DFT results

When monoclinic Cr₂CdC in Cm (parallel spin configuration) is calculated with HISS (remark: doubtful: the cell isn't fully relaxed), the calculated band gap is 0.00 eV.
When Pb2Ge3O8 in C2/m is calculated with SevenNet-l3i5 (machine-learned potential) (remark: without LO-TO splitting), the highest Γ-point phonon frequency is 650 cm⁻¹.
We ran r²SCAN+D3(BJ) on tetragonal TiSeS in P-4m2 and found that its G_VRH is 12.04 GPa, its E_Hill is 30.90 GPa, its elastic constant C11 is 66.20 GPa, its elastic constant C12 is 9.00 GPa and its elastic constant C13 is 12.50 GPa.
We ran GGA-PBEsol on orthorhombic MgLu₃Rh₃Zn₂ in Amm2 and found that its mean atomic volume is 18.1 Å^3/atom.
We ran GGA-PBEsol on B2 CaTe (pressurized to 1 GPa) (remark: doubtful: the k-points may have missed a band edge, or a crossing of bands) and found that its calculated minimum vertical band gap is 0.368 eV.
We ran DFT-LDA on TaAg in Cmme and found that its mean density of states in a window of roughly ±0.2 eV centred on EF is 0.711 states/eV per atom and its ⟨vF⟩ is 4.534 10⁵ m/s.
When cubic Ba₂BiTaO₆ in Fm-3m (pressurized to 10 GPa) is calculated with HSE06+BSE, the n_BSE(589 nm) is 2.379.
We ran GGA-PBEsol on tetragonal Ir₄Cu in I4/m and found that its mean density of states in a window of roughly ±0.2 eV centred on EF is 0.865 states/eV per atom.
When BaSrO4 in C2/m is calculated with r²SCAN, the calculated minimum vertical band gap is 3.425 eV.
When MnFe2PtNi2 in P4mm (+2% biaxial strain in the (001) plane) is calculated with DFT-LDA (remark: doubtful), the mean density of states in a window of roughly ±0.4 eV centred on EF is 1.154 states/eV per atom and the largest atomic spin magnetic moment is 3.022 μB.
When tetragonal Nb₈Ti in I4/mmm (under biaxial strain of -3.6% in the (100) plane, other dimensions fixed) is calculated with PET-OMat-S (machine-learned potential), the strain energy Es is 55.30 meV/atom and the mean in-plane stress σ∥ (positive = tensile) is -14.78 GPa.
We ran DFT-LDA on cubic Nb₆InSn in Pm-3 (remark: doubtful: it includes the strain energy of another functional's geometry) and found that its E_f is -0.10 eV/atom.